DFT results

Cr₃RhN (Pm3̄m, No. 221) by r²SCAN => fractional change in magnetic moment per fractional change in volume 1.27, bulk modulus B 163 GPa
CmO₂ (Fm3̄m, No. 225) by r²SCAN => fractional change in magnetic moment per fractional change in volume 0.49, bulk modulus B 167 GPa